r²SCAN+rVV10 gives P42/nmc tetragonal ZrO2 containing 6.25% silicon on the metal sites (epitaxially strained to the (001) plane of the polar phase at +1% biaxial strain, in its own lowest-energy orientation, single Zr30Si2O64 SQS) (remark: this method missed its lab check; the tetragonal cell is distorted, and is tetragonal only on average) an energy relative to the monoclinic film of -3.2 meV per formula unit.
DFT (PBEsol) gives antipolar orthorhombic (Pbca) Hf0.5Zr0.5O2 doped with 6.25 cat.% Si (epitaxially strained to the (001) plane of the polar phase at +2% biaxial strain, in its own lowest-energy orientation, single Hf15Zr15Si2O64 SQS) (remark: not checked against measurements) an energy relative to the monoclinic film of 109.9 meV per formula unit.